Computed values

Calculations on the bond scission of adsorbed PF$_2$ that gives PF* and F* on ruthenium (0001) with RPBE//rev-vdW-DF2 (remark: not checked against measurements) yield an energy change of the surface reaction, each species adsorbed on its own of -0.06 eV.
Calculations on PH$_2$* → PH* + H* on the Si-terminated tetragonal MoSi$_2$(112) surface with rev-vdW-DF2 (remark: not checked against measurements) yield an energy change of the surface reaction, each species adsorbed on its own of -0.47 eV.